According to LDA, monoclinic NbV₂In₃ (space group C2/m) has a volume of 17.1 Å³/atom.